Computed values

Crystal & Space group & System & Theory & Remark & Result \\
\hline
Si2ON2 & Cmc21 & P on O's site & r2SCAN with HSE06 band edges & an unsure finite-size correction; the host's gap may be too narrow; this method missed its lab check & charge-state transition level (2+/+) referenced to the VBM 0.63 eV; charge-state transition level (2+/+) under the CBM 5.99 eV \\
ZnInGaO4 & R3m, no. 160 & point defect H_{O}, Wyckoff 3a site, coordinated by 1 Ga and 3 Zn, mean neighbour distance 1.98 Å & HSE06 + a hydrogenic model with r2SCAN's band mass & the host's gap may be too narrow; this method missed its lab check & charge-state transition level (+/0) referenced to the VBM 3.01 eV; charge-state transition level (+/0) under the CBM 0.03 eV \\
oxygen interstitial defect in a-Ga-Zn-O, Ga/Zn = 1/2 & - & site with a peroxide configuration at q = 0, O–Ga = 1.90 Å and O–Zn = 2.08 Å on one O, O–Zn = 1.92 and 1.98 Å on the other & HSE & a learned potential made the glass; not checked against measurements, and a related check on crystals missed; one site in one model & charge-state transition level (0/2-) referenced to the VBM 1.51 eV \\
alpha-SnO & - & point defect Cr_{i} & r2SCAN+rVV10 with HSE06 band edges & an unsure finite-size correction; a lower state may be missing; less sure for a partly filled d or f shell; this method missed its lab check & charge-state transition level (+/0) referenced to the VBM 0.27 eV; charge-state transition level (+/0) under the CBM 0.00 eV \\